Simulation summary

We ran rev-vdW-DF2 on the reaction Al(CH3CH(CH2)CH3)2Cl* → Al(CH3CH(CH2)CH3)2* + Cl* on Al/Cu-terminated θ-CuAl2(101) and found that its dTS(Al-Cl), breaking bond is 3.17 angstrom, its magnitude of the imaginary vibrational wavenumber at the saddle point, slab kept rigid is 44 cm-1, its Bader charge on the adsorbate in the transition state (net) is -0.32 e and its ZPE(TS) − ZPE(reactant state) is -0.01 eV.
We ran rev-vdW-DF2 on AlCl3* → AlCl2* + Cl* on Al/Rh-terminated RhAl(110) with 3.0 preadsorbed CH2CHCH2 per nm² (1.01 nm² cell) and found that its dTS(Al-Cl), breaking bond is 2.85 angstrom, its magnitude of the imaginary vibrational wavenumber at the saddle point, slab kept rigid is 31 cm-1, its Bader charge on the adsorbate in the transition state (net) is -0.27 e and its ZPE(TS) − ZPE(reactant state) is -0.02 eV.
When the reaction AlCl3* → AlCl2* + Cl* on Al-terminated Al3Ti(110) precovered with 17.1 Al per nm² (1.4 nm² cell) is calculated with rev-vdW-DF2, the dTS(Al-Cl), breaking bond is 3.17 angstrom, the magnitude of the imaginary vibrational wavenumber at the saddle point, slab kept rigid is 32 cm-1, the Bader charge on the adsorbate in the transition state (net) is -1.26 e and the ZPE(TS) − ZPE(reactant state) is -0.02 eV.
When the reaction AlHCl* → AlH* + Cl* on Al/Ru-terminated RuAl(110) is calculated with rev-vdW-DF2, the dTS(Al-Cl), breaking bond is 2.48 angstrom, the magnitude of the imaginary vibrational wavenumber at the saddle point, slab kept rigid is 92 cm-1, the Bader charge on the adsorbate in the transition state (net) is 0.27 e and the ZPE(TS) − ZPE(reactant state) is -0.02 eV.
We ran rev-vdW-DF2 on cleavage of chlorine from surface-bound AlH2Cl, with AlH2 and Cl both staying adsorbed, on Ni2Al3(10-11) terminated by aluminum and found that its dTS(Al-Cl), breaking bond is 3.18 angstrom, its magnitude of the imaginary vibrational wavenumber at the saddle point, slab kept rigid is 44 cm-1, its Bader charge on the adsorbate in the transition state (net) is -1.34 e and its ZPE(TS) − ZPE(reactant state) is -0.01 eV.